| compound | symmetry | system | method | remark | result |
|---|---|---|---|---|---|
| bare Ta(110) | - | ordered monolayer of the carboxylic acid C19H38O2 (R-COOH → RCOO* + ½ H2, R = octadecyl), 3.72 molecules per nm², 2 per cell | r2SCAN+rVV10 on rev-vdW-DF2 geometries | this kind of calculation missed its lab check; such changes were mostly too negative; a carboxylate has bent over, and binds through its carbon too | WF shift vs. uncoated substrate -1.99 eV |
| amorphous InGaZnO_x (In/Ga/Zn molar ratio 1/1/4) | - | O atom (bonded to 2 In, 1 Ga and 1 Zn; 2.78 Å from the defect) at an O vacancy holding one H (charge +1; as H on metal; the missing O was bonded to 1 Ga and 3 Zn; nearest metals Ga at 1.7 Å, Zn at 1.9 Å, Zn at 2.5 Å, Zn at 2.6 Å and Zn at 3.2 Å) | r2SCAN | not checked against measurements; a learned potential made the glass; includes a lasting rearrangement of the glass; without the cell's charged background, about 0.2 eV higher per unit of positive charge; with the core hole its sign may differ | O 1s XPS binding energy shift (initial-state approximation) referenced to the mean of all O sites in the defect-free film 0.09 eV; initial-state ΔBE(O 1s) vs. the same atom without the defect -0.52 eV |
| amorphous In-Ga oxide (In:Ga = 2:1) | - | O atom (bonded to 2 In and 2 Ga; 3.62 Å from the defect) at interstitial H (charge -1; as a hydroxyl; nearest metals In at 2.4 Å, In at 2.6 Å, In at 2.7 Å, In at 2.8 Å and Ga at 3.1 Å) | HSE06 on r2SCAN geometries | such values missed their lab check; a learned potential made the glass; metals trap two of the electrons, and in HSE06 such forms are almost never as stable as charge +1 | ¹⁷O quadrupolar coupling constant C_Q -2.29 MHz |
| clean NiO(100) with adsorbed HfCl4 | - | molecular adsorbate, areal density 0.73 nm⁻² | r2SCAN+rVV10 | no Hubbard U | shortest bond from adsorbate Cl to surface Ni 2.48 Å; shortest bond from adsorbate Hf to surface O 1.92 Å; largest Δr(Hf–Cl) upon adsorption 0.129 Å |
| a-InGaZnO4 (6.9 OH/nm²) | - | Si atom (in Cl5Si2; bonded to 3 Cl and Si) of the adsorbed product of the step O-H* + Si2Cl6 → O-Si(SiCl3)Cl2* + HCl (SiCl3 = trichlorosilyl), adsorbate coverage of 0.86 per nm² | HSE06 ΔSCF on r2SCAN+rVV10 geometries | not checked against measurements; one small patch, and a learned potential made the glass; the surface is metastable, as it has a lower form; the product may have lower forms | Si 2p3/2 core-level shift (CLS) from the line of Si with bonds to 3 Cl and to Si in gas-phase Si2Cl6 -1.23 eV |
| Ir | Fm-3m | free-standing 3.11 nm thick (111) film, 14 atomic layers, 300 K, current along [10-1] | RPBE on rescaled r2SCAN geometries | not checked against measurements | conductance per unit width in the ballistic limit (Fermi energy shifted by -0.2 eV) 70.1 G₀/nm; conductance per unit width in the ballistic limit (Fermi energy shifted by -0.1 eV) 70.0 G₀/nm; conductance per unit width in the ballistic limit (Fermi energy shifted by +0.1 eV) 69.8 G₀/nm; conductance per unit width in the ballistic limit (Fermi energy shifted by +0.2 eV) 67.4 G₀/nm |
| gaseous BMeBr2⁺ | - | doublet, cation of: dibromo(methyl)borane | ωB97X-D3(BJ) | - | B–C distance 1.518 Å; boron–bromine distance (centre to ligand) 1.925 Å; Br-B-Br bond angle 94 degrees; Br-B-C bond angle 133 degrees |
| indium and niobium co-doped tetragonal-phase Hf0.5Zr0.5O2 (P42/nmc), at 12.5% and 12.5% of cation sites, respectively | - | no applied stress, one SQS realization with cell contents Hf12Zr12In4Nb4O64 | LDA | the same calculation in r2SCAN+rVV10 missed its lab check | ΔE relative to the polar Pca2_1 phase 33.8 meV per formula unit |
| gas-phase dissociative ionization e⁻ + BMe2(StBu) → BMe2 + StBu⁺ (rearranged) + 2 e⁻ | - | - | r2SCAN-D4//ωB97X-D3(BJ) | not checked against measurements | 0 K thermochemical limit for the reaction 10.53 eV |
| amorphous In-Ga-Zn oxide (In:Ga:Zn = 1:2:1) | - | In atom (neighbours O at 2.09, 2.18, 2.20, 2.22 and 2.23 Å; nearest metal Ga at 3.26 Å; 2.3 Å from the defect) at an O vacancy (charge +1; the missing O was bonded to 2 In and 1 Ga; nearest metals Ga at 1.9 Å, In at 2.2 Å, In at 2.3 Å, Zn at 2.9 Å and In at 3.7 Å) | HSE06 on r2SCAN geometries | not checked against measurements; a learned potential made the glass; this method's Ga and In couplings were 30 to 70% too small in two measured radicals; the isotropic part lacks core polarization; this form is never the stable one in HSE06 | ¹¹⁵In isotropic hyperfine coupling constant 212 MHz; principal ¹¹⁵In hyperfine coupling constant of least magnitude 200 MHz; ¹¹⁵In hyperfine coupling tensor principal component (intermediate in magnitude) 200 MHz; ¹¹⁵In hyperfine coupling tensor principal component (largest in magnitude) 234 MHz |
| F_O defect in a-In-Ga-Zn-O with a cation ratio of In:Ga:Zn = 1:1:2 | - | for E_F at the conduction band minimum and ½F2 and ½O2 reservoirs, at the oxygen site formerly bound to zinc at 1.88 and 1.88 Å and indium at 2.08 Å | DD-PBE0 | a learned potential made the glass; not checked against measurements; one site in one model; may include the glass's own relaxation | E^f (q = +1) -0.62 eV |
| hydroxylated (-111) face of monoclinic-phase HfO2 bearing 2.3 terminal and 2.3 bridging OH groups per square nanometer | - | Cl atom (bonded to Ta; Cl-Ta 2.33 Å) of intact adsorbed TaCl5, adsorbate coverage of 0.76 per nm² | r2SCAN+rVV10 | a bond of the surface opens | z coordinate relative to the highest non-hydrogen atom of the slab without adsorbate 3.4 Å |